Computed values

We ran r²SCAN on vacancy-assisted Zn migration in MoN (Pnma, orthorhombic) (substituting for Mo, with an Mo vacancy partner, cell setting b < c < a) (remark: a structure wasn't relaxed in its final electronic state) and found that its Q_Bader(Zn), lowest-energy state is 1.16 e, its μ(Zn) in the lowest-energy state is 0 μB, its relaxation volume Ω_rel of the lowest-energy state is -4.6 Å^3 and its nearest zinc-nitrogen separation in the lowest-energy state is 2.01 Å.
When rocksalt-structured AlN with 8.33% of its cation sites taken by Be and 8.33% by Ti (fully relaxed, single Al40Be4Ti4N48 SQS) is calculated with HSE06 on r2SCAN+rVV10 geometries (remark: not checked against measurements), the valence band offset relative to the wurtzite phase (anion-aligned) is 0.64 eV and the conduction band edge position relative to the wurtzite conduction band edge, aligned at the anions is -0.11 eV.
When migration of the S interstitial in Ni (Fm-3m, cubic) (FM) is calculated with PBEsol + harmonic transition-state theory on rescaled RPBE geometries and vibrations (remark: not checked against measurements; most of the impurity would be trapped at vacancies, so a measured diffusivity would be lower), the log₁₀ D (D in m²/s) at 100 °C is -21.1, the log₁₀ D (D in m²/s) at 400 °C is -14.1, the log₁₀ D (D in m²/s) at 800 °C is -10.8, the apparent activation energy of the diffusion coefficient at 400 °C is 1.17 eV and the log₁₀[D₀/(m² s⁻¹)] at 400 °C is -5.3.
We ran HSE on a Si dangling bond back-bonded to three Si atoms near the HfO2/Si(001) interface (0.6 Å into the Si from interface 1, the upper (001) face of Si against HfO2, total charge 0, reaction: Si-F + H2O → Si-OH + HF) (remark: one path at one site in one model; the bonds that change differ from those named; an end point may not be fully relaxed; the path dips below its end; not checked against measurements) and found that its final-state energy relative to the isolated neutral passivated site and gas-phase H2O is 0.51 eV.
When SiF4 + SiH2Cl2 → SiHF3 + SiHCl2F (gas-phase ligand exchange) is calculated with ωB97M-V//ωB97X-D3(BJ) (remark: not checked against measurements), the enthalpy change from reactants to products at 298 K is -2.0 kJ mol⁻¹, the ΔG_rxn (100 °C, 1 bar) is -9.0 kJ mol⁻¹, the ΔG_rxn (200 °C, 1 bar) is -10.8 kJ mol⁻¹, the ΔG_rxn (300 °C, 1 bar) is -12.7 kJ mol⁻¹ and the ΔG_rxn (400 °C, 1 bar) is -14.5 kJ mol⁻¹.
We ran rev-vdW-DF2 with spin-orbit coupling on a 5-layer stack of H-MoTe2 in AbA BcB CaC AbA CaC stacking (stacking sequence read from the bottom up, capital letters denote anions) (remark: not checked against measurements) and found that its ΔV (electrostatic potential averaged over atomic sites, layer 2 − layer 1, counted from the bottom) is -49.6 mV, its ΔV (electrostatic potential averaged over atomic sites, layer 3 − layer 2, counted from the bottom) is -59.7 mV, its ΔV (electrostatic potential averaged over atomic sites, layer 4 − layer 3, counted from the bottom) is -54.9 mV and its ΔV (electrostatic potential averaged over atomic sites, layer 5 − layer 4, counted from the bottom) is 45.0 mV.
When Ag_Zr in Pb2ZrTiO6 (R3m, rhombohedral) is calculated with r2SCAN with HSE06 band edges (remark: less sure for a partly filled d or f shell; the host's gap is unsure), the (-2/-3) charge transition level above the VBM is 1.24 eV and the (-2/-3) charge transition level below the CBM is 2.64 eV.
When an In atom (bonded to 6 O; 3.79 Å from the defect) at an O vacancy holding one H (charge -1; as H on metal; the missing O was bonded to 3 In; nearest metals In at 1.8 Å, In at 2.1 Å, In at 2.7 Å, In at 3.5 Å and In at 3.6 Å) in amorphous InZnO_x (In/Zn = 2/1) is calculated with LAK on r2SCAN geometries (remark: such values missed their lab check, which had only other elements; a learned potential made the glass; it may ionize in a larger cell; metals trap two of the electrons, and in HSE06 such forms are almost never as stable as charge +1), the nuclear quadrupole interaction constant C_Q(¹¹⁵In) is -125 MHz.
We ran HSE06 at r2SCAN's lattice on the N_O–Al_Hf complex in HfO2 (Pca21, orthorhombic) (charge state +1, 3-fold coordinated O site, C1 symmetry) and found that its N-O bond distance at the defect site is 1.401 Å and its ⟨d(Al–O)⟩ over 2 O neighbors of the defect Al is 1.830 Å.
When monoclinic (P21/c) HfO2 with Tb on 18.8% of the cation sites and compensating vacancies on 4.69% of the O sites (stress-free, one quasi-random Hf26Tb6O61 cell) is calculated with HSE06 on r2SCAN+rVV10 geometries (remark: not checked against measurements; the polar phase is strongly distorted; 4f levels left out), the highest occupied electronic level measured from that of the polar Pca2_1 structure, with energies lined up at the anions is -0.08 eV and the conduction band minimum relative to that of the polar Pca21 phase (aligned at the anions) is -0.37 eV.
When an antipolar o-Hf0.5Zr0.5O2 (001) film (Pbca, freestanding, 6 cation layers thick) (hkl for a, b, c = 10.0, 5.2, 5.1 Å, Hf and Zr on alternating planes, no adsorbates, 2 La_Hf and 1 V_O in each 53 Å² surface cell, dopants in cation layer 1) is calculated with one-shot HSE06 on r2SCAN+rVV10 orbitals and geometries (remark: not checked against measurements), the La doping energy ΔE with uptake of La2O3 (hexagonal) and release of HfO2 (monoclinic) is -0.885 eV per La.
We ran rev-vdW-DF2 on AlH(CH3)2 on θ-CuAl2(001), Al-terminated, precovered with dmap at 2.2 nm⁻² (1.83 nm² cell, dmap: 1-dimethylamino-2-propoxide) (remark: the layer rearranges into a higher form than its reference, and a lower one may exist) and found that its sum of net atomic Bader charges over the adsorbate is -0.06 e, its ΔWF on adsorption is 0.38 eV and its upper end of the adsorbate's harmonic vibrational spectrum is 3001 1/cm.
When an O vacancy with added NH near the interface of SiO2 on Si(001) (model 2) (a-SiO2 side of interface 1, d = 0.2 Å) is calculated with HSE (remark: one site in one model), the integrated spin density in charge state 0 is 0.00 μB.
When the etch step (*Si)2(*SiI)SiI + HCl(g) → (*Si)2SiICl + *SiHI (HCl breaking the Si-Si dimer bond) on Si(100)-(2×1), with one I on each dimer atom (1.18 nm² cell) is calculated with RPBE//r2SCAN+rVV10 (remark: r2SCAN+rVV10 missed its lab check on barriers; includes the strain of a crowded layer), the barrier height ΔE‡ above the adsorbed pre-reaction complex is 3.20 eV, the saddle-point energy relative to the separated-reactant asymptote is 3.19 eV and the reverse activation barrier is 1.18 eV.
We ran r2SCAN+rVV10 on the band of the bend of OH bonded to Si (mixed with the Si-O stretch of OH bonded to Si; motion of the slab's own bonds; the higher in wavenumber of 2 such; 2 modes per cell) at the reacting site before the step O-SiMe3* + MoO2Cl2 → O-MoO2Cl* + SiMe3Cl (earlier: SiMe3(NMe2) binds at O-H and loses NMe2 as HNMe2) on α-cristobalite SiO2(101) slab bearing 4.9 single silanols (≡Si-OH) per square nanometer of surface (supercell cross-section 1.6 nm²) (remark: such values missed their lab check in r2SCAN+rVV10) and found that its intensity-weighted centroid of the harmonic frequencies is 976 1/cm.
When the reaction Si3H8(g) → Si3H7* + H* (dissociative adsorption) at neighbouring atoms of two dimers in one row (bare Ge and bare Ge) on clean Ge(001)-2×1 (2.56 nm² cell) is calculated with HSE06-D3(BJ)//r2SCAN+rVV10 (remark: r2SCAN+rVV10 missed its lab check on barriers), the ΔE‡ (from the adsorbed state) is 0.70 eV, the ΔE_TS with reactants at infinite separation as reference is -0.40 eV, the barrier for the reverse reaction is 1.61 eV and the overall kinetic barrier (largest cumulative energy climb between any state and a later one) is 0.70 eV.
We ran RPBE at r2SCAN's lattice on the Ti_Hf–C_O complex in HfZrO4 (Pc, monoclinic) (polar orthorhombic phase, Hf and Zr in alternate (001) planes, charge -2, at a 4-fold site of O, C1 symmetry, local vibrational mode: the only one, mainly a stretch of Ti-C) (remark: its lab check passed, but had no case like this) and found that its mode frequency (harmonic) is 859 1/cm.
We ran ωB97M-V/SMD//B3LYP-D4 with no outer waters and a literature proton hydration energy on [Zr(C2H3O2)(OH)(H2O)5]²⁺(aq) + H2O(aq) ⇌ [Zr(C2H3O2)(OH)2(H2O)5]⁺(aq) + H⁺(aq) (ligand, in any protonation state: acetate) (remark: this method missed its lab check; the method's mean absolute error on like measurements is 4.1 log units) and found that its pKa (25 °C) is 2.3 and its standard Gibbs energy of reaction (Δ_rG°) at 25 °C is 12.9 kJ mol⁻¹.
We ran RPBE on rescaled r2SCAN geometries on migration of the Br interstitial in OsAl (Pm-3m, cubic) (remark: not checked against measurements; the small cell strains the interstitial, raising its energy; the small cell strains the saddle, raising its energy) and found that its activation barrier for 3D migration neglecting zero-point vibrational energy is 0.89 eV and its 3D diffusion barrier with r2SCAN zero-point correction is 0.88 eV.
We ran ωB97X-D3(BJ) on gaseous Ti(CH2tBu)Cl3 (name: trichloro(neopentyl)titanium) and found that its Hirshfeld partial charge on titanium is 0.43 e, its Hirshfeld charge on the neopentyl ligand is 0.00 e and its partial charge per Cl atom (Hirshfeld) is -0.14 e.
We ran r²SCAN on tin at the coherent Ir(111)//Ru(0001) interphase boundary (substitutional Ir site, distance to interface 1.1 Å, area per solute atom 0.77 nm², surface unit cell ratio 1:1, rotation angle 0°, Ru strain 0.5% and 0.5%) (remark: not checked against measurements; an idealized interface, with no sites tried inside the Ru) and found that its segregation energy ΔE_seg from a bulk Ir substitutional site (negative if bound) is 0.20 eV.
When Pb_Ga in wurtzite GaN (P63mc, hexagonal) (charge 0, spin 1/2, about C3v symmetry, nucleus: Pb with 4 N at 2.23 to 2.25 Å, part of the defect, 2.25 Å from the atom with the most spin) is calculated with r2SCAN on HSE06 geometries, the spin density integrated over the atom's Voronoi cell is 0.184 electrons.
We ran B3LYP-D4/C-PCM on aqueous-phase scission of the tin–oxygen bond in Sn(OH)-OSnOH (a molecular model for SnO) by the HF2⁻ ion (3 extra explicit H2O, [etchant] = 1 M, incoming ligand coordinates to the metal first) (remark: this method missed its lab check; rough, as its top isn't a saddle; the metal has fewer neighbors than in many solids, so may react far more easily than its film; the metal may hold too few waters; ωB97M-V's barriers on metals are below measured ones; forms with a further bridge, which can be much lower, were left out) and found that its ΔG(lower → upper point) at T = 25 °C using the barrier-determining pair from ωB97M-V is 26.6 kJ mol⁻¹.
When the SnS-type monolayer Sn2SeTe with Sn and Se in the upper half and Sn and Te in the lower half (without the polar distortion, at its own equilibrium lattice) is calculated with r2SCAN+rVV10 (remark: not checked against measurements), the energy difference ΔE relative to the polar phase is 55.07 meV per 4-atom cell.
We ran r²SCAN on an In atom (bonded to 6 O; 3.85 Å from the defect) at an O vacancy (charge +2; the missing O was bonded to 4 In; nearest metals In at 2.3 Å, In at 2.4 Å, In at 2.6 Å, In at 2.7 Å and Ga at 3.3 Å) in In-Ga-Zn oxide (amorphous, 3:2:1 metal atomic ratio) (remark: such values missed their lab check, which had only other elements; a learned potential made the glass; the structure isn't a minimum in HSE06) and found that its nuclear quadrupole interaction constant C_Q(¹¹⁵In) is -309 MHz and its electric field gradient asymmetry parameter is 0.32.
We ran HSE on the V_Al–Si_Al complex in 2H-AlN (charge -1, spin 1/2, about C1 symmetry, nucleus: Al with 4 N at 1.87 to 1.90 Å, 1.87 Å from the atom with the most spin, the lower in isotropic coupling's size of 2 such) and found that its e²qQ/h of ²⁷Al is 3.70 MHz, its asymmetry parameter η is 0.60, its spin density integrated over the atom's Voronoi cell is 0.002 electrons, its s-orbital spin population in the atom's PAW sphere is -0.003 electrons, its net p-electron spin within the atom's projector augmented-wave sphere is -0.005 electrons and its d-orbital spin population in the atom's PAW sphere is 0.005 electrons.
When an ordered monolayer of the phosphonic acid C11H23O3P (R-PO(OH)2 → RPO3H* + H*, R = undec-10-enyl, H* on a surface anion) on bare anatase TiO2(101) (2.58 molecules per nm², 1 per cell) is calculated with r2SCAN+rVV10 on rev-vdW-DF2 geometries (remark: not checked against measurements), the ΔE_rxn per molecule (vs uncoated surface + gas, negative if favourable) is -3.31 eV.
When an O vacancy holding one H in amorphous In-Ga-Sn-Zn oxide (In:Ga:Sn:Zn = 2:1:1:2) (Fermi level at the conduction band minimum, against ½O2 and ½H2) is calculated with r²SCAN (remark: a learned potential made the glass; not checked against measurements), the std. dev. of formation energy over sites, q = +1 is 0.44 eV.
We ran HSE06-D3(BJ)//r2SCAN+rVV10 on the etch step HCl(g) → Cl (on 1 Zr) + H (on 1 O), with the surface's Zr-F, Zr-F and Zr-F formed, and F-Zr, Zr-F and Zr-F parted (HCl splitting its H-Cl bond, starting over Zr and O) on fluorinated monoclinic ZrO2(-111), with 18.0 F per nm² (1.33 nm² cell) (remark: the saddle covers only a later part of the step; the surface is metastable, as it has a lower form) and found that its theoretical thin-slab energy gap at the reaction saddle point, taking surface states into account is 5.00 eV.
When the reactant complex of the gas-phase protolysis AlH(CH3)Cl + HCl → AlHCl2 + CH4 (singlet) is calculated with ωB97X-D3(BJ), the r_H–C (bond formed during the reaction) is 3.96 Å and the H–C Mayer BO (bond made in the reaction) is 0.00.
When the F-43m SiGe host with vanadium incorporated at 1.56% of the silicon lattice positions (3.7×10²⁰ cm⁻³) (ordered alloy, periodically repeated neutral dopants, lattice constants fixed at the undoped r2SCAN values, no SOC) is calculated with LAK on r2SCAN geometries (remark: the same calculation in HSE06 missed its lab check), the hole optical mass from rigid-band filling of the pure host to the same carrier concentration is 0.314 m0 and the bare plasma energy for the same number of holes in the rigid bands of the undoped host is 1.27 eV.
We ran r²SCAN on an O atom (bonded to 2 Ga and 1 Zn; 2.63 Å from the defect) at an O vacancy holding two H (charge 0; as two H on metals; the missing O was bonded to 2 Ga and 1 Zn; nearest metals Ga at 1.8 Å, Zn at 2.0 Å, Zn at 3.0 Å, Zn at 3.1 Å and Ga at 3.2 Å) in amorphous GaZnO_x (Ga/Zn = 1/1) (remark: not checked against measurements; a learned potential made the glass; includes a lasting rearrangement of the glass; with the core hole its sign may differ) and found that its O 1s BE shift (initial state only) vs. mean O BE of the defect-free film is -0.17 eV and its O 1s binding energy shift without final-state effects, relative to the same atom in the absence of the defect is -0.18 eV.